ωB97M-V//ωB97X-D3(BJ) run on gaseous MnCp(CO)(NH3)⁺, sextet, cation of: ammine(carbonyl)(cyclopentadienyl)manganese (remark: a ground state's spin is unsure) finished: electronic energy of the quartet relative to the sextet = 0.26 eV